DFT results

Q: What does r2SCAN meta-GGA give for Mg<sub>4</sub>B<sub>6</sub>O<sub>12</sub>S (I-43m)?
A: The m<sub>e</sub>* is 0.52 m₀.

Q: What does r2SCAN meta-GGA give for MoMn<sub>4</sub>Ru (F-43m)?
A: The logarithmic derivative of the magnetic moment with respect to volume is 2.18 and the bulk modulus (K) is 105 GPa.

Task: estimate the HSE06 hybrid DFT result for TbInSnCl6 (P312) (remark: 4f levels left out).
Answer: calculated minimum vertical gap between the valence and conduction bands 4.08 eV, calculated E<sub>g</sub>^SOC 3.87 eV and calculated SOC-corrected minimum direct gap 4.02 eV

Q: What does r2SCAN meta-GGA give for Fe<sub>2</sub>Si (diiron silicide) (Cmcm)?
A: The average volume per atom is 11 Å^3/atom.